Simulation summary

We ran DFT (PBE) on yttrium scandium aluminum antimonide (YSc2Al2Sb5) [R3m, no. 160] and found that its ΔEf is -0.5 eV per atom.
When Zn3S2Se [P3m1] (+1.2% biaxial strain in the (11-20) plane) is calculated with GLLB-SC, the hole effective mass mh* harmonically averaged over directions is 0.395 m_e.
When RuNi intermetallic [R-3m, no. 166] (+1% (0001) biaxial strain) is calculated with WC, the N(E) within ~0.2 eV of EF is 1.428 states/eV per atom.
When ordered SnS1.75Se0.25 [R3m, no. 160] is calculated with optB88-vdW, the theoretical bandgap is 0.9 eV.
We ran DFT (PBEsol) on CdBeSeTe [Amm2, no. 38] and found that its N(E) within ~0.2 eV of EF is 0.170 states/eV per atom and its avg. Fermi velocity vF is 4.190 10⁵ m/s.
When ordered Zr0.5Ti0.5N [P4/mmm, no. 123] is calculated with DFT (PBEsol), the volume is 11 Å3/atom.
We ran MACE-MPA-0 (machine-learned potential) on ordered Ta2.5Nb2.5Si3 [I-4, no. 82] and found that its incompressibility is 259 GPa.
We ran DFT (PBEsol) on B11 TiAg [P4/nmm] (+1.5% uniaxial strain along [100], other dimensions held) and found that its lowest zone-center optical phonon frequency (negative if imaginary) is 95.00 1/cm.